Simulation summary

PBE0-D3(BJ) on r2SCAN+rVV10 geometries gives one H2O molecule in amorphous-phase GeSe (at one cell's bottleneck, in a ring of 8 Ge and 6 Se atoms, centred 2.29 Å from the nearest atom of the undisturbed glass, closest contact O to Ge 2.09 Å) (remark: not checked against measurements; a learned potential made the glass; a lower path may be missing) a barrier to permeation (highest point of the easiest path through the glass, relative to the free gas) of 0.71 eV and a barrier to diffusion (highest point of the easiest path through the glass, relative to the lowest site) of 1.20 eV.